## CdMnTe2 in R-3m
MACE-MPA-0 (machine-learned potential) results
bulk elastic modulus: 47 GPa
experiment: Cd0.5Mn0.5Te (alloy, zincblende, F-43m): bulk modulus = 40 GPa (ultrasonic)

## PdCoB2 in Pmn2_1
DFT (PBE) results
density of states within about 0.2 eV of the Fermi energy: 0.453 states/eV per atom

## HfF2Br2 in Cmmm
PBE+D3(BJ) results
calculated band gap: 2.47 eV

## Sb2Se2Te in R3m, +2% biaxial strain in the (0001) plane, other dimensions held
PBE+D3(BJ) results
remark: without LO-TO splitting
ω_max(Γ): 183 cm⁻¹

## TaWSe4 in P-6m2
rev-vdW-DF2 results
unit-cell edge length a: 3.376 Å
c: 12.97 Å
D_calc: 8.831 g/cc
nearest-neighbor distance averaged over all atoms: 2.575 Å
distance from selenium to the closest atom in its first coordination shell: 2.560 Å
distance from Se to its farthest first-shell neighbor: 2.591 Å
experiment: W0.50Ta0.50Se2 (alloy, CdCl2 type, R-3m): density = 8.999 g/cm³ (powder, X-ray density)

## Al2Sc2InN5 in C2/m
PET-OMat-S (machine-learned potential) results
bulk elastic modulus: 194 GPa

## willemite-II Si3N4 in I-43d
DFT-LDA results
calculated band gap: 3.93 eV
experiment: Si3N4 (amorphous): band gap = 5.0 eV (approximate value)

## Zr4C3N in Pm-3m
DFT (PBEsol) results
D_calc: 6.884 g/cc
nearest-neighbor distance averaged over all atoms: 2.321 Å
unit-cell edge length a: 4.643 Å
mean distance between the zirconium site and the 6 closest atoms: 2.321 Å

## CuGaS2 in P3m1, ε_biax = -3% in the (0001) plane
DFT-LDA results
remark: doubtful
density of states within about 0.2 eV of the Fermi energy: 0.083 states/eV per atom

## KP2BiSe6 in P2_1
DFT (PBE) results
unit-cell edge length a: 7.064 Å
lattice parameter b: 7.817 Å
c: 10.57 Å
D_calc: 4.464 g/cc
nearest-neighbor distance averaged over all atoms: 2.392 Å
conventional unit-cell parameter β: 92.39 deg

## HfZr3O8 in Amm2, +0.75% uniaxial deformation along [010]
DFT (PBE) results
unit-cell edge length a: 3.600 Å
lattice parameter b: 7.286 Å
c: 10.54 Å
D_calc: 6.970 g/cc
nearest-neighbor distance averaged over all atoms: 2.076 Å
distance from hafnium to the closest atom in its first coordination shell: 2.067 Å

## Li2MnO2 in P-3m1, +0.5% uniaxial deformation along [0001]
SCAN results
calculated band gap: 2.18 eV